Compound & Symmetry & System & Theory & Remark & Result & lab value \\
\hline
ordered GaSe$_{0.5}$S$_{0.5}$ & R3m & freestanding sheet, number of layers: 3 & r²SCAN+rVV10 & doubtful & VBM depth below vacuum 5.47 eV & - \\
Bi$_3$SbTe$_6$ & R3m & Hf at the Bi position (Hf$_{Bi}$) (site 2 of 3), 1 of 12 replaced & r²SCAN+rVV10 & - & a 4.375 Å; unit-cell edge length c 62.08 Å; average distance from the dopant site to its 6 nearest neighbors 2.918 Å; relative change in mean atomic volume -0.348 % & - \\
MgO & Fm$\bar{3}$m & - & r²SCAN & - & theoretical widest DOS gap near the Fermi level E$_F$ 5.357 eV; theoretical HOMO-LUMO energy gap ΔE$_{HL}$ 5.357 eV & band gap 8.0 eV (NaCl type) \\
TaGe$_2$ & P6$_2$22 & - & rev-vdW-DF2 & - & electronic density of states near the Fermi level (within about 0.2 eV) 0.381 states/eV per atom & - \\
PtSi$_2$C$_2$Sn & Imm2 & - & GGA-PBE & - & a 3.075 Å; cell parameter along the b axis 3.221 Å; unit-cell edge length c 17.41 Å; theoretical density 7.592 g/cm³; average nearest-neighbor distance ⟨d$_{NN}$⟩ 2.009 Å; closest atom–atom distance 1.860 Å & - \\
ordered Zr$_{0.5}$Ti$_{0.5}$Si$_2$ & Amm2 & (010) surface plane, t$_{film}$ = 5.4 Å & GGA-PBE & - & work function Φ 4.45 eV & - \\
SrCaPd2In & Cc & - & GGA-PBEsol & - & E$_{form}$ -0.67 eV per atom & - \\
In$_2$Ga$_4$As$_3$P$_3$ & Cm & - & SevenNet-l3i5 (machine-learned potential) & - & G$_H$ 33.66 GPa; E$_{VRH}$ 85.00 GPa; largest normal-mode wavenumber at the simulation cell's Brillouin-zone center 333.2 cm⁻¹; ΔH$_{mix}$ relative to InGa$_2$P$_3$ (Cm) and InGa$_2$As$_3$ (Cm) -1.407 meV atom⁻¹; Hill-averaged Poisson ratio 0.263; H$_V$ (empirical estimate) 5.083 GPa & - \\
ZrFe6Ge6 & P6/mmm & - & TPSS & - & theoretical electronic band gap 0.00 eV & - \\
zinc-blende GaN & F$\bar{4}$3m & (110) surface plane, t$_{film}$ = 4.8 Å & vdW-DF-cx & - & theoretical electronic band gap 1.16 eV & bulk GaN (zincblende, F-43m): band gap 3.3 eV (0 K, direct) \\
TeO$_2$ & P4$_3$2$_1$2 & (001) surface plane, t$_{film}$ = 7.4 Å & HSE06@PBE & - & electron affinity χ 2.46 eV & - \\
NbWMo$_2$ & Cmm2 & (010) surface plane, t$_{film}$ = 4.5 Å & WC & doubtful: it includes the strain energy of another functional's geometry & surface energy per unit area 3.06 J/m2 & - \\